Calculated properties

## tetragonal Sc4IrBi2 [I4/mcm]
MACE-MPA-0 (machine-learned potential) results
formation energy: -0.75 eV atom⁻¹

## MgZn5O6 [Pm], Cu substituting for Zn (site 3 of 5), 1 in 10
GW (G₀W₀@r2SCAN) results
remark: doubtful
calculated largest eigenvalue gap in the neighborhood of the Fermi level: 1.680 eV

## hexagonal Ru2Co3Cu5 [P-6m2], Pt_Ru defect, 16.7% Pt
GGA-PBEsol results
electronic DOS in a window of about ±0.4 eV centered on the Fermi energy: 0.827 states/eV per atom
spin polarization near the Fermi level: -13.68 %
total spin moment ms of the cell: 11.48 μ_B
max. atomic spin moment ms: 1.510 μ_B

## tetragonal YGa5Al [P4/mmm], Ga_i[0] defect, 28-atom cell
LDA results
electronic DOS in a window of about ±0.4 eV centered on the Fermi energy: 0.391 states/eV per atom

## rhombohedral In5Te2SeS2 [R-3m], (11-20) surface, 8.3 Å film
r²SCAN results
work function Φ: 4.36 eV

## trigonal Rb2RhF6 [P-3m1], (11-20) surface, 5.9 Å film
SevenNet-l3i5 (machine-learned potential) results
surface energy σ: 0.29 J/m²

## monoclinic Mg3CdZn2Se6 [Cm]
r²SCAN results
a-axis lattice constant: 15.39 Å
b-axis lattice constant: 4.157 Å
c lattice constant: 9.908 Å

## Sc5CO5 [C2/m], (100) surface, 4.7 Å film
HSEsol results
remark: doubtful: it includes the strain energy of another functional's geometry
surface energy σ: 2.87 J/m²

## trigonal HgZn5S3Te3 [P3m1], Al_Zn defect (site 1 of 5), 1 in 15
SOGGA11 results
remark: doubtful
total spin moment ms of the cell: 0.478 μ_B
max. atomic spin moment ms: 0.045 μ_B

## triclinic Co4Pt6Ni2CuAu3 [P1]
GGA-PBEsol results
electronic DOS in a window of about ±0.4 eV centered on the Fermi energy: 0.961 states/eV per atom
spin polarization near the Fermi level: -53.02 %
max. atomic spin moment ms: 1.933 μ_B
excess enthalpy over a mechanical mixture of C2/m Co2Pt3NiCu2 and C2/m Co2Pt3NiAu2: 1.254 meV atom⁻¹

## cubic TiRhCoZn [F-43m], (110) surface, 10.4 Å film
r²SCAN results
work function Φ: 4.54 eV

## tetragonal ScZrRh2 [P4/mmm], Hf_Sc defect, 1 in 8
vdW-DF2 results
electronic DOS in a window of about ±0.4 eV centered on the Fermi energy: 0.859 states/eV per atom

## tetragonal W2Pd [P4/nmm]
r²SCAN results
K0: 278 GPa

## wurtzite ZnO [P63mc], Te substituting for Zn, 5.56% Te
HSE results
remark: doubtful
calculated largest eigenvalue gap in the neighborhood of the Fermi level: 1.262 eV
experiment: undoped ZnO (wurtzite, P63mc): band gap 3.37 eV (bulk)

## rhombohedral Cs4SSe [R-3m], V_S[0] defect, 24-atom cell, from the pure elements
r²SCAN results
energy of formation: 4.23 eV

## TaRu5Si4, (101) film, about 9 Å thick (on the ordered crystal's own axes), with Co for the outermost Ru
HSE results
electronic DOS in a window of about ±0.2 eV centered on the Fermi energy: 0.200 states/eV per atom
spin polarization near the Fermi level: 10.58 %
max. atomic spin moment ms: 1.547 μ_B

## monoclinic Pt4S3Se5 [Cm], two-dimensional structure, 2 layers
HSE06+D3 results
calculated band gap: 1.21 eV

## tetragonal LaCu2O4 [I4_1/a], V_La[0] defect, 28-atom cell, from the pure elements
r²SCAN results
remark: doubtful
energy of formation: 11.13 eV

## α-Sn [Fd-3m], Pd substituting for Sn, 1 in 32
r2SCAN+rVV10 results
electronic DOS in a window of about ±0.4 eV centered on the Fermi energy: 0.241 states/eV per atom

## tetragonal CaScTiPt2 [I-4m2], (100) surface, 6.6 Å film
HISS results
calculated band gap: 0.00 eV

## monoclinic MnBiSe2I [C2/m], Si_Bi defect, 25% Si
r²SCAN results
remark: not the ground state
calculated largest eigenvalue gap in the neighborhood of the Fermi level: 0.908 eV
calculated energy gap between occupied and unoccupied states: 0.908 eV

## hexagonal Ti5In [P-62m]
r²SCAN results
a-axis lattice constant: 5.099 Å
c lattice constant: 4.757 Å
theoretical density: 5.489 g/cm^3
average nearest-neighbor distance: 2.914 Å
minimum interatomic distance: 2.904 Å

## TiCo3Al2 [Cmmm], (010) surface, 18.3 Å film
GGA-PBEsol results
work function Φ: 4.66 eV

## In5GaTeSe5, V_In[0] defect (site 3 of 5) in a sheet, 36-atom cell
GGA-PBEsol results
remark: doubtful
work function Φ: 5.47 eV